## AgCuHgI4 in P222, no. 16, Sb replacing Hg (Sb_Hg), 1/4 substitution
DFT (PBE) results
lattice constant a: 6.358 Å
b: 6.615 Å
lattice constant c: 6.419 Å
mean distance between the dopant and its 4 nearest neighbours: 2.999 Å
volumetric strain based on volume per atom: 3.220 %

## MoSi2-type Zr2Pd in I4/mmm, (100) surface, 6.6 Å film
WC results
average DOS within approximately ±0.2 eV of the Fermi level: 1.040 states/eV per atom

## Ga3AsSb2 in P3m1
DFT (PBE) results
remark: doubtful
average DOS within approximately ±0.4 eV of the Fermi level: 0.058 states/eV per atom

## Ga4SSeTe2 in P3m1, no. 156, Zn replacing Ga (Zn_Ga) (site 1 of 4), 1/16 substitution
PET-OMat-S+D3(BJ) (machine-learned potential) results
energy of substitution: 0.21 eV